{"compound": "δ-strontium metasilicate", "method": "r²SCAN", "shear modulus [GPa]": 36, "tensile modulus [GPa]": 93}
{"compound": "orthorhombic Y2SeS2", "space_group": "No. 71", "method": "r²SCAN", "shear modulus [GPa]": 28, "tensile modulus [GPa]": 72}
{"compound": "orthorhombic rubidium trisulfide (Rb2S3)", "space_group": "No. 36", "method": "r2SCAN+rVV10", "shear modulus [GPa]": 10, "tensile modulus [GPa]": 25}
{"compound": "Sc4IrAl3", "space_group": "Pmmm", "method": "r²SCAN", "shear modulus [GPa]": 51, "tensile modulus [GPa]": 131}
{"compound": "monoclinic Ba4Ga2O7", "space_group": "No. 14", "method": "r2SCAN+rVV10", "shear modulus [GPa]": 32, "tensile modulus [GPa]": 84}
{"compound": "Ta3Si2", "space_group": "P4/mbm", "method": "r²SCAN", "shear modulus [GPa]": 130, "tensile modulus [GPa]": 327}
{"compound": "tetragonal Rb2HgSnSe4", "space_group": "No. 121", "method": "r²SCAN", "shear modulus [GPa]": 12, "tensile modulus [GPa]": 30}
{"compound": "trigonal NaAgCdSe2", "space_group": "No. 156", "method": "r²SCAN", "shear modulus [GPa]": 13, "tensile modulus [GPa]": 34}
{"compound": "hexagonal BABF (BaAl(BO3)F2)", "space_group": "No. 176", "method": "r2SCAN+rVV10", "shear modulus [GPa]": 47, "tensile modulus [GPa]": 119}
{"compound": "orthorhombic CuTaS3", "space_group": "No. 62", "method": "r2SCAN+rVV10", "shear modulus [GPa]": 29, "tensile modulus [GPa]": 74}
{"compound": "cubic ReTeS", "space_group": "No. 216", "method": "r2SCAN+rVV10", "shear modulus [GPa]": 51, "tensile modulus [GPa]": 128}
{"compound": "orthorhombic Rb2LiCl3", "space_group": "No. 63", "method": "r2SCAN+rVV10", "shear modulus [GPa]": 11, "tensile modulus [GPa]": 29}
{"compound": "monoclinic (NH4)2S5", "space_group": "No. 14", "method": "r2SCAN+rVV10", "shear modulus [GPa]": 8, "tensile modulus [GPa]": 21}
{"compound": "tetragonal FeCo3Al2", "space_group": "No. 123", "method": "r²SCAN", "shear modulus [GPa]": 124, "tensile modulus [GPa]": 306}
{"compound": "P4N4F8", "space_group": "P21/c", "method": "r2SCAN+rVV10", "shear modulus [GPa]": 7, "tensile modulus [GPa]": 18}
{"compound": "orthorhombic (HPOI3)(AsF6)", "space_group": "No. 62", "method": "r2SCAN+rVV10", "shear modulus [GPa]": 7, "tensile modulus [GPa]": 17}